compound, space group, functional, result
Y₂UO₆, Immm, r2SCAN shifted to the HSE06 gap, static refractive index n(0) 2.26; electronic contribution to the dielectric constant 5.11; refractive index at 589 nm 2.35; birefringence in the long-wavelength limit 0.053; birefringence at 589 nm 0.057; Abbe coefficient 17
SrCa₂(PO₄)₂, R3̄m, r2SCAN shifted to the HSE06 gap, static refractive index n(0) 1.71; electronic contribution to the dielectric constant 2.92; refractive index at 589 nm 1.72; birefringence in the long-wavelength limit 0.010; birefringence at 589 nm 0.010; Abbe coefficient 74
lithium chromate(V) (Li₃CrO₄), Pc, r2SCAN+U shifted to the HSE06 gap, static refractive index n(0) 1.87; electronic contribution to the dielectric constant 3.51; refractive index at 589 nm 1.95; birefringence in the long-wavelength limit 0.014; birefringence at 589 nm 0.027; optical absorption edge at 1 μm⁻¹ (direct transitions only) 2.52 eV
SrBOF₃, P2₁/c, r2SCAN shifted to the HSE06 gap, static refractive index n(0) 1.51; electronic contribution to the dielectric constant 2.28; refractive index at 589 nm 1.52; birefringence in the long-wavelength limit 0.010; birefringence at 589 nm 0.010; Abbe coefficient 110
K₂NaRuF₆, P2₁/c, r2SCAN shifted to the HSE06 gap, static refractive index n(0) 1.50; electronic contribution to the dielectric constant 2.24; refractive index at 589 nm 1.51; birefringence in the long-wavelength limit 0.015; birefringence at 589 nm 0.016; optical absorption edge at 1 μm⁻¹ (direct transitions only) 4.12 eV
SrZnMnSe3, Cmcm, r2SCAN shifted to the HSE06 gap, static refractive index n(0) 2.46; electronic contribution to the dielectric constant 6.04; refractive index at 589 nm 2.60; birefringence in the long-wavelength limit 0.042; birefringence at 589 nm 0.057; optical absorption edge at 1 μm⁻¹ (direct transitions only) 3.20 eV
CaAgIrF6, P-31c, r2SCAN shifted to the HSE06 gap+SOC, static refractive index n(0) 1.62; electronic contribution to the dielectric constant 2.61; refractive index at 589 nm 1.64; birefringence in the long-wavelength limit 0.035; birefringence at 589 nm 0.036; Abbe coefficient 41
Rb₂KSbS₄, I4̄2m, r2SCAN+rVV10 shifted to the HSE06 gap, static refractive index n(0) 1.99; electronic contribution to the dielectric constant 3.97; refractive index at 589 nm 2.08; birefringence in the long-wavelength limit 0.007; birefringence at 589 nm 0.007; Abbe coefficient 16
RbPdPSe₄, I4/mcm, r2SCAN+rVV10 shifted to the HSE06 gap, static refractive index n(0) 2.27; electronic contribution to the dielectric constant 5.14; refractive index at 589 nm 2.46; birefringence in the long-wavelength limit 0.505; birefringence at 589 nm 0.699; optical absorption edge at 1 μm⁻¹ (direct transitions only) 2.83 eV
K₃Sc₂SbTe₆, C2/m, r2SCAN+rVV10 shifted to the HSE06 gap, static refractive index n(0) 2.88; electronic contribution to the dielectric constant 8.31; refractive index at 589 nm 3.65; birefringence in the long-wavelength limit 0.387; birefringence at 589 nm 1.047; optical absorption edge at 1 μm⁻¹ (direct transitions only) 2.29 eV
C8H34Al2N6O16P4, P-1, r2SCAN+rVV10 shifted to the HSE06 gap, static refractive index n(0) 1.55; electronic contribution to the dielectric constant 2.39; refractive index at 589 nm 1.56; birefringence in the long-wavelength limit 0.008; birefringence at 589 nm 0.008; Abbe coefficient 82
NaTlTcCl6, P-31c, r2SCAN+rVV10 shifted to the HSE06 gap, static refractive index n(0) 1.99; electronic contribution to the dielectric constant 3.95; refractive index at 589 nm 2.13; birefringence in the long-wavelength limit 0.023; birefringence at 589 nm 0.043; optical absorption edge at 1 μm⁻¹ (direct transitions only) 2.61 eV
Na₂CaZn₂Se₄, C2/m, r2SCAN+rVV10 shifted to the HSE06 gap, static refractive index n(0) 2.26; electronic contribution to the dielectric constant 5.10; refractive index at 589 nm 2.39; birefringence in the long-wavelength limit 0.047; birefringence at 589 nm 0.059; optical absorption edge at 1 μm⁻¹ (direct transitions only) 2.81 eV
PbAl2(SeO3)4, P1, r2SCAN shifted to the HSE06 gap, static refractive index n(0) 1.91; electronic contribution to the dielectric constant 3.64; refractive index at 589 nm 1.94; birefringence in the long-wavelength limit 0.119; birefringence at 589 nm 0.129; Abbe coefficient 36
Rb₃Ca₂NpS₆, C2/m, r2SCAN+rVV10 shifted to the HSE06 gap, static refractive index n(0) 2.15; electronic contribution to the dielectric constant 4.62; refractive index at 589 nm 2.36; birefringence in the long-wavelength limit 0.089; birefringence at 589 nm 0.249; optical absorption edge at 1 μm⁻¹ (direct transitions only) 2.07 eV
C₃₅H₃₈O₅, P1, r2SCAN+rVV10 shifted to the HSE06 gap, static refractive index n(0) 1.73; electronic contribution to the dielectric constant 3.01; refractive index at 589 nm 1.77; birefringence in the long-wavelength limit 0.140; birefringence at 589 nm 0.154; Abbe coefficient 30